ωB97X-D3(BJ) predicts that gaseous TiH2Cl2⁻ (doublet, anion of: dichlorodihydridotitanium) has an energy of zero-point vibrations of 0.337 eV, a harmonic wavenumber of the lowest-frequency vibration of 91 cm-1 and a highest harmonic frequency of 1601 cm-1.
harmonic transition-state theory on RPBE//rev-vdW-DF2 predicts that the reaction AlH(EtCp)* → Al(EtCp)* + H* on Al/Co-terminated CoAl(110) has a decadic logarithm of the forward rate coefficient in s⁻¹ at 200 °C of 12.8, a decadic logarithm of the forward rate coefficient in s⁻¹ at 300 °C of 12.8, a decadic logarithm of the forward rate coefficient in s⁻¹ at 400 °C of 12.9 and a log10 of the reverse rate coefficient in s⁻¹ per surface site at 300 °C, for unit coverages of the reacting species of -1.8.
HSE06 (partly with r2SCAN force constants) + T-matrix and Boltzmann transport gives In_Si in diamond cubic Si in Fd-3m, No. 227 ([defect] = 1×10²⁰ cm⁻³, q = -1, ignoring scattering from mobile carriers) (remark: the same calculation in r2SCAN missed its lab check on dopants that give free carriers) a κ_L at 200 K of 107 W m⁻¹ K⁻¹, a κ_L at 400 K of 60.9 W m⁻¹ K⁻¹ and a κ_L at 600 K of 43.7 W m⁻¹ K⁻¹.
r2SCAN predicts that carbon segregated at the Mo(110)∥Si-terminated 3C-SiC(111) coincidence interface (one solute per 0.84 nm² of interface, lattice-matched at 6:5 surface cells with a 19.5° twist, mismatch strain of 2.3% and 0.2% taken up by SiC) (remark: this method missed its lab check; an idealized interface, with no sites tried inside the SiC) has a Rice-Wang change in work of separation per solute atom, solute on the Mo fracture surface (negative if embrittling) of -0.24 eV and a change in work of separation per area for cleavage that leaves the solute on molybdenum of -0.05 J m-2.
RPBE on r2SCAN+rVV10 geometries predicts that single calcium adatom on a suspended pristine graphene membrane (remark: the same calculation in r2SCAN+rVV10 missed its lab check; may not be converged) has an adsorption energy at the most stable site, relative to the isolated atom (positive = bound) of 0.36 eV and a relative energy of the permeation transition state (reference: isolated atom) of 10.03 eV.
PBEsol predicts that the coincidence interface of Cu(111) with Ta-terminated WC-type TaN(0001) (matched at 4:3 surface cells, rotated by 30°, TaN strained by -0.6% and -0.6%) (remark: the same calculation in r2SCAN missed its lab check; an idealized interface) has a work of adhesion per unit area of 4.03 J m-2.
HSE06 predicts that F_O in amorphous In-Ga-Zn-O (In:Ga:Zn = 4:1:1) (remark: a learned potential made the glass; not checked against measurements; the sites that gave a value needn't be typical) has a standard deviation over sites of the reaction energy for filling the O vacancy from ½F2 (charge 0 when empty, +1 when filled, Fermi level at the CBM) of 0.14 eV and a standard deviation over sites of the reaction energy for filling the O vacancy from ½F2 (charge +2 when empty, +1 when filled, Fermi level at the CBM) of 0.30 eV.
r2SCAN gives F_O in amorphous In-Ga-Zn-O (In:Ga:Zn = 1:1:2) (O site, first coordination shell in the undefected structure: 2 Zn (1.92, 1.95 Å) + 1 In (2.11 Å)) (remark: a learned potential made the glass; not checked against measurements; one site in one model; in a larger cell the conduction band may take its electrons; includes a lasting rearrangement of the glass) a transition level ε(+1/−1) measured down from the CBM of -0.56 eV.